Crystal & Method & Remark & Harmonic free energy of adsorption at 10 Pa and 200 °C [eV] & Harmonic free energy of adsorption at 10 Pa and 300 °C [eV] & Harmonic free energy of adsorption at 10 Pa and 400 °C [eV] \\
\hline
Zr(CH3)2Cp2 adsorbed on Al-terminated D023-ZrAl3(110) & rev-vdW-DF2 & this method missed its lab check on binding energies & 0.68 & 0.97 & 1.25 \\